Simulation summary

Calculations on the Se_Sb defect (next to 1 Cd and 3 Sn) in SnCdSb₂ (space group R3m, No. 160) (1 of 14 replaced) with DFT-PBEsol yield an a-axis length of 4.635 Å, a unit-cell parameter c of 22.00 Å, an avg. dopant–NN distance (4 neighbors) of 2.834 Å and a per-atom volume change ΔV/V_0 of -0.622 %.
Calculations on WSSe (space group P3m1) with rev-vdW-DF2 yield an a-axis length of 3.234 Å and a unit-cell parameter c of 25.50 Å.
With DFT-r2SCAN, we obtain for GaAl₃Sr₄Si₄H₄ (space group P3m1, No. 156) an effective mass of electrons of 0.26 m_e.
Calculations on Mo₃TaN₄ (space group P6̄m2, No. 187) with PET-OMat-S (machine-learned potential) yield a heat of formation of -0.66 eV/atom.
With rigid-ion Morse (force field), we obtain for SnTiO₄ (space group Cmmm, No. 65) a V/N of 11.2 Å³/atom.
With DFT-PBE, we obtain for body-centered cubic Nb a Hill shear modulus of 28.22 GPa, a Young's modulus E in the Hill approximation of 80.23 GPa, an elastic stiffness constant C11 of 249.1 GPa, an elastic stiffness constant C12 of 131.0 GPa, an elastic stiffness constant C44 of 16.35 GPa and a ν (Hill average) of 0.421. Measurements on it find a shear modulus of 38 GPa (bcc), a Young's modulus of 103 GPa (wire), a C11 of 246.5 GPa (bcc), a C12 of 134 GPa, a C44 of 28.5 GPa (300 K) and a Poisson's ratio of 0.399 (bcc).
With HSEsol, we obtain for an isolated sheet of Sn₂Ge₂P₂IBr (remark: doubtful) a conduction band minimum below the vacuum level of 4.21 eV.
With DFT-PBE, we obtain for Nb substituting for W in TaW2 (space group Fmmm) (under -1.2% of biaxial strain in the (001) plane ({110} on the underlying cubic axes), 6.25% Nb) an a-axis length of 3.177 Å, a b-axis length of 4.519 Å, a unit-cell parameter c of 13.81 Å, an avg. dopant–NN distance (14 neighbors) of 2.967 Å and a per-atom volume change ΔV/V_0 of 0.202 %.
Calculations on Pt₃Pd₃CoMn (space group P4̄m2, No. 115) with DFT-PBEsol yield a N(E) within ~0.4 eV of E_F of 1.150 states/eV per atom, an electron spin polarization in an energy window around E_F of -26.79 % and a maximum site-projected spin moment of 3.721 μ_B.
Calculations on an isolated sheet of Sn₃PbO₄ (space group Amm2, No. 38) (1L) with HSE06@PBE (remark: doubtful) yield a conduction band minimum below the vacuum level of 1.89 eV.
Calculations on the As_Se defect (site 1 of 6) in SnZrHfSe₆ (space group P3m1, No. 156) (1 of 24 replaced) with PBE+D3(BJ) yield a maximum site-projected spin moment of 0.137 μ_B.
With DFT-PBE, we obtain for the (112̄0) surface of Sn₃Si (space group R3m, No. 160) (H-capped slab of thickness 6.7 Å) a film thickness t between the outermost non-hydrogen atom centers of 4.609 Å and a closest contact distance among atoms other than hydrogen of 2.613 Å.